Simulation summary

a slab model of the orthorhombic Pca21 ZrO2 (100) surface (free-standing, 6 cation layers) (polar c axis, 1×2 surface cell (51 Å²), unpassivated, 2 Y_Zr + 1 V_O per cell, Y in the surface cation layer) was studied in PBEsol on r²SCAN+rVV10 geometries (remark: the same calculation in r2SCAN+rVV10 missed its lab check; the doped film is only metastable; the doped film is only metastable with the dopants in the middle), where its segregation energy relative to the middle of the film (negative = favorable) equals -0.366 eV per Y.